DFT results

| formula | symmetry | functional | result |
|---|---|---|---|
| Li$_{2}$ZnAl | F-43m | DFT (PBEsol) | line resistivity at 8 nm linewidth and 300 K (square cross-section) 17.5 μΩ-cm |
| strontium thiogallate | Cccm | at 0 K, the Pockels tensor | largest clamped electro-optic coefficient 0.00 pm/V; max. n³r^S/ε (ε parallel to the field) 0.00 pm/V; clamped n³r along the optimal direction 0.0 pm/V |